formula  symmetry  system  theory  density of states within about 0.2 eV of the Fermi energy [states/eV per atom]
PtPdSi2  #31  -  r²SCAN  0.252
TaWZr2Si4  Pmmm  at 2.5 GPa  GGA-PBE  0.566
Si4GeC3  #8  +1.5% uniaxial strain along [010], other dimensions held  revPBE  0.109
Ti4PtSi3  #6  -  GGA-PBEsol  0.798